DFT results

Pb$_4$MgSSe$_4$ (space group I4/m, tetragonal), (001) biaxial strain, ε = -0.5%
functional: SG4
harmonic mean of the directional hole effective masses: 0.178 m0
strain-induced change in total energy: 0.662 meV atom⁻¹
average of the two in-plane principal stresses (tension taken as positive): -0.778 GPa

tetragonal perovskite SnSrO$_3$, uniaxial strain ∥ [110]: -1.2%
functional: PBEsol
remark: doubtful
harmonic mean of the directional hole effective masses: 1.917 m0